solid Hf(C15H39N4Si3)(NHtBu) (C15H39N4Si3 has SMILES C[Si](C)(C)[N-]CCN(CC[N-][Si](C)(C)C)CC[N-][Si](C)(C)C), molecular crystal, space group Cc, 2 formula units per primitive cell, hypothetical packing copied from the Zr analogue, an ordered model of a disordered crystal / rev-vdW-DF2 / average Hf-N bond distance 2.174 Å / minimum intermolecular H–H distance 2.07 Å / nearest C–H distance between neighboring molecules 2.85 Å / minimum intermolecular C–C distance 3.59 Å